Simulation summary

We ran r2SCAN+SOC on a (100) slab of Cu5Pd7 in C2/m, No. 12 (thickness t = 3.6 Å) and found that its work function is 4.63 eV.
We ran GGA-PBEsol on a (010) slab of ZnRh2Y2 in C2/c, No. 15 (thickness t = 8.0 Å) and found that its work function is 3.44 eV.
We ran r²SCAN on a (0001) slab of InMo3S3 in P63/m, No. 176 (thickness t = 8.8 Å) and found that its work function is 4.56 eV.
We ran GGA-PBEsol on a (001) slab of WV in Imma, No. 74 (thickness t = 4.3 Å) and found that its work function is 4.79 eV.